First-principles data

LAK on r²SCAN geometries gives an O atom (bonded to 1 In and 2 Ga; to 1 In, 2 Ga and 1 Zn without the defect; 3.62 Å from the defect) at an O vacancy holding one H (charge +1; as H on metal; the missing O was bonded to 2 In and 2 Zn; nearest metals Zn at 1.7 Å, In at 2.3 Å, Zn at 2.4 Å, In at 2.8 Å and Zn at 4.3 Å) in amorphous InGaZnO$_{4}$ with a low mass density of 5.24 g cm⁻³ (remark: such values missed their lab check; a learned potential made the glass; includes a lasting rearrangement of the glass) a C_Q(¹⁷O) of 3.48 MHz.